Simulation summary

According to DFT (PBEsol), NbRuSi in F-43m has a B_0 of 199 GPa.